{"compound": "gaseous SiF2BrI", "system": "name: bromodifluoroiodosilane", "method": "B2GP-PLYP-D3(BJ)//ωB97X-D3(BJ)", "vertical ionisation energy (VIE) [eV]": 10.37, "IP_ad [eV]": 10.11}
{"compound": "RuCp2 adsorbed on amorphous Al2O3 with 7.2 OH per nm²", "system": "molecularly adsorbed at 0.90 per nm²", "method": "RPA+rSE@PBEsol//r2SCAN+rVV10", "remark": "not checked against measurements; one small patch, and a learned potential made the glass; the surface is metastable, as it has a lower form", "electronic adsorption energy ΔE_ads, exothermic negative [eV]": -0.77}
{"compound": "pair of neutral Nb and Ir atoms in vacuum", "system": "lowest potential curve found, separated-atom asymptote set to zero", "method": "scalar-relativistic MP2", "remark": "not checked against measurements", "interaction energy at a separation of 0.4 Å [eV]": 7268.5, "interaction energy at a separation of 0.45 Å [eV]": 5076.6, "interaction energy at a separation of 0.5 Å [eV]": 3584.6, "interaction energy at a separation of 0.6 Å [eV]": 1920.0, "interaction energy at a separation of 0.7 Å [eV]": 1104.2, "interaction energy at a separation of 0.8 Å [eV]": 649.4}
{"compound": "Rh", "space_group": "Fm-3m", "system": "Al_Rh-O_i pair, 108-site supercell, pair distance 1.76 Å, no shared host neighbors, O coordinated to 3 Rh", "method": "PBEsol on rescaled r2SCAN geometries", "remark": "not checked against measurements; the interaction reaches far, so further shells and periodic images may matter", "E_b (positive if bound) [eV]": 0.858}
{"compound": "first-order saddle point along the gas-phase silylation pathway from WOCl4 + SiH4 to WO(SiH3)Cl3 + HCl", "system": "reaction path with 2S+1 = 1", "method": "ωB97X-V", "H-Cl distance (forming bond) [Å]": 1.61, "MBO(H···Cl) for the bond being formed": 0.38}
{"compound": "freestanding HfO2 membrane with (110) faces and 12 cation layers, derived from the tetragonal P42/nmc polymorph", "system": "Miller indices referred to a 3.6 × 3.6 × 5.2 Å cell, clean surface", "method": "r2SCAN+rVV10", "remark": "not checked against measurements; it may have no barrier to the lower form; only metastable", "mean bond distance from surface O to its 2 nearest-neighbor cations [Å]": 2.01, "mean Bader charge of 2-coordinate oxygen at the surface [e]": -1.27, "mean bond distance from surface O to its 3 nearest-neighbor cations [Å]": 2.08, "mean Bader charge of 3-coordinate oxygen at the surface [e]": -1.31}
{"compound": "W at the Σ13 (431)[-111] symmetric tilt grain boundary in bcc Mo", "system": "substituting for Mo 2.3 Å from the boundary plane, one solute atom per 1.01 nm²", "method": "r²SCAN", "remark": "this method missed its lab check", "E_seg relative to a substitutional site in bulk Mo (negative if bound) [eV]": 0.10}
{"compound": "O-precovered Ru(0001) (0.25 ML, hcp sites, 2×2)", "system": "Cl atom (in Cl3Ti; bonded to Ti) of the adsorbed product of the step TiCl4 → TiCl3* + Cl*, adsorbed at an areal density of 0.99/nm²", "method": "PBEsol ΔSCF on r2SCAN+rVV10 geometries", "remark": "its lab check passed, but had no case like this; the product may have lower forms", "Fermi-referenced Cl 2p3/2 XPS binding energy calibrated to a single measured peak [eV]": 198.13}
{"compound": "a free-standing (110) film of 8 cation layers cut from polar orthorhombic (Pca21) Hf0.5Zr0.5O2", "system": "polar axis c, Hf and Zr in alternate planes, with 1 × (O replaced by NH) on each face per 37 Å² cell", "method": "HSE06 on r2SCAN+rVV10 geometries", "remark": "not checked against measurements; sensitive to the arrangement of H; the k-mesh can miss a band edge", "E_vac − E_VBM averaged over both surfaces [eV]": 6.04, "mean electron affinity of the two faces [eV]": 1.26, "computed band-gap energy (counting any surface states) [eV]": 4.78}
{"compound": "non-crystalline InGaZnO4", "system": "O atom (of a hydroxyl; neighbours Ga at 1.95 Å (which has 4 O), In at 2.31 Å (5 O), In at 2.37 Å (5 O); H at 0.983 Å; 0.98 Å from the defect) at interstitial H (charge +1; as a hydroxyl; nearest metals Ga at 2.4 Å, Ga at 2.6 Å, In at 2.7 Å, In at 2.8 Å and In at 2.8 Å)", "method": "r2SCAN with half a core hole", "remark": "such values missed their lab check; a learned potential made the glass", "ΔE_onset (O K-edge XAS, relative to the same atom without the defect) [eV]": 2.18, "shift of the intensity-weighted mean energy of the O K-edge absorption vs. the same atom with the defect absent [eV]": 1.28}
{"compound": "the Σ3 (77-8)/(-1-14)[1-10] asymmetric tilt grain boundary in bcc W", "method": "r²SCAN", "remark": "this method missed its lab check", "grain boundary formation energy [J/m²]": 1.294, "excess volume per unit interface area [Å]": 0.13}
{"compound": "HfF4 precursor or reactant on an unpassivated monoclinic WO3(001) surface", "system": "molecularly adsorbed at 0.92 per nm²", "method": "r2SCAN+rVV10", "remark": "partly dissociated, with a bond stretched by over 18%", "shortest bond from adsorbate Hf to surface O [Å]": 2.18, "shortest bond from adsorbate F to surface W [Å]": 2.09, "largest change in Hf-F bond length on adsorption [Å]": 0.348}
{"compound": "the aqueous conversion of [Ti(C2H4NO2)2(OH)2] (distorted octahedral, singlet, ligand bound by 2 amine N and 2 carboxyl O) to [TiO(C2H4NO2)(C2H5NO2)(OH)] (trigonal bipyramidal, singlet, ligand bound by 1 amine N and 2 carboxyl O, protonated at amine N)", "system": "balanced by liquid water; ligand, in any protonation state: glycinate", "method": "LC-ωPBE-D3(BJ)/SMD//B3LYP-D4 with no outer waters", "remark": "not checked against measurements", "Gibbs energy change under standard-state conditions at 25 °C [kJ/mol]": 11.7}
{"compound": "C2H5N4(1+) (solvent: water)", "system": "singlet, protonated at ring N ×2; ligand, in any protonation state: 3-amino-1,2,4-triazole", "method": "ωB97M-V/SMD//B3LYP-D4 with no outer waters", "HOMO level [eV]": -9.702, "orbital energy of the possibly diffuse LUMO [eV]": 1.001, "continuum solvation free energy ΔG_solv [kJ/mol]": -295.2, "dipole moment in the center-of-mass frame [D]": 6.06}
{"compound": "Cu(111) with one Cu atom 4.1 Å below the surface replaced by Ta", "method": "BEEF-vdW on rescaled rev-vdW-DF2 geometries", "remark": "the same calculation in rev-vdW-DF2 missed its lab check on pure metals", "Ta_Cu defect formation energy with chemical potentials from solid Ta and solid Cu [eV]": 1.26}
{"compound": "the aqueous cleavage of the Si-N bond of Si(OH)3-N(SiH3)2 (a cluster model of silicon nitride) by NH2OH (by its O)", "system": "3 further explicit waters, etchant at 1 mol/L, associative path", "method": "PBE0-D3(BJ)/SMD//B3LYP-D4", "remark": "this method missed its lab check; in ωB97M-V/SMD it lies below a neighboring minimum, so is no barrier from that side", "free energy of the third transition state (Si-N bond breaking) with respect to the isolated reactants at 25 °C [kJ/mol]": 62.7}
{"compound": "amorphous InGaZnO_x (In/Ga/Zn molar ratio 2/1/3)", "system": "O atom (bonded to 1 In, 2 Ga and 1 Zn at 1.87 to 2.31 Å), melt-quench model no. 1, without defects", "method": "r2SCAN with semicore states", "remark": "such values missed their lab check; a learned potential made the glass", "C_Q(¹⁷O) [MHz]": 2.18}
{"compound": "clean (100)-oriented TiN surface", "system": "reaction [C6H6N]* + MoCl5 → Cl* + [C6H6N]MoCl4 at a full inhibitor layer of aniline (bound by aniline → C6H6N* + ½ H2; 4.5 per nm²), supercell area 1.78 nm², p_gas = 10 Pa", "method": "transition-state theory on r2SCAN+rVV10", "remark": "not checked against measurements; from a constrained structure, not a true saddle; its electronic state is in doubt; other bonds change too; the adsorbed precursor is ionized, so this holds only at about one per cell; the top may be a constrained point on the way into the layer; with estimated vibrations", "log10 of the pre-exponential factor for the reaction from the adsorbed state in s⁻¹ at 400 °C": 11.2, "decadic logarithm of the rate coefficient in s⁻¹ for reaction out of the adsorbed state at 400 °C": -1.7}
{"compound": "MoYC2", "space_group": "Pnma", "system": "r2SCAN cell and atomic positions, with c > a > b", "method": "LAK", "⟨v_F⟩ [×10⁵ m/s]": 4.50}
{"compound": "the gas-phase dissociation Rh(CO) → Rh + CO", "method": "PBE0-D3(BJ)//ωB97X-D3(BJ)", "remark": "not checked against measurements; a ground state's spin is unsure; an atom's spin-orbit lowering may be too small", "bond cleavage energy at 0 K [eV]": 2.19}
{"compound": "an isolated pair of neutral Al and Ir atoms", "system": "lowest electronic state found, spin-unrestricted", "method": "scalar-relativistic r2SCAN", "⟨S²⟩ at 0.25 Å": 0.00, "⟨S²⟩ at 0.3 Å": 2.01, "⟨S²⟩ at 0.35 Å": 2.01, "⟨S²⟩ at 0.4 Å": 0.00, "⟨S²⟩ at 0.45 Å": 0.00, "⟨S²⟩ at 0.5 Å": 0.00}
{"compound": "CH3CH(CH3)NCH* → CH3C(CH3)NCH* + H* on the Si-terminated CoSi2(111) surface", "method": "RPBE//rev-vdW-DF2", "activation energy (E_a) relative to the adsorbed reactant state [eV]": 1.27}
{"compound": "atomic C adlayer on Si-terminated TiSi(210) (b < c < a)", "system": "slab area 0.97 × 10⁻¹⁴ cm² per cell", "method": "rev-vdW-DF2", "remark": "the surface itself rearranges; at best metastable in rev-vdW-DF2", "WF at 10.3 per nm² [eV]": 4.94, "q_Bader per adsorbate (average, 10.3 nm⁻²) [e]": -2.05}
{"compound": "Si(100)-2×1:H, with a single H on every dimer atom", "system": "reaction aniline → NHPh* + H* (by N-H scission, opening one of the surface's Si-Si bonds), supercell area 1.18 nm², p_gas = 10 Pa", "method": "transition-state theory on HSE06-D3(BJ)//r2SCAN+rVV10", "remark": "r2SCAN+rVV10 missed its lab check on sticking probabilities; the product can fall back, so it assumes a further step that takes 1 s; the saddle covers only part of the step", "log10 of the site-normalised net rate (s⁻¹) at 150 °C, parallel reactions not considered": -8.2, "log10 of the site-normalised net rate (s⁻¹) at 250 °C, parallel reactions not considered": -7.2, "log10 of the site-normalised net rate (s⁻¹) at 350 °C, parallel reactions not considered": -7.9, "log10 of the site-normalised net rate (s⁻¹) at 450 °C, parallel reactions not considered": -8.6}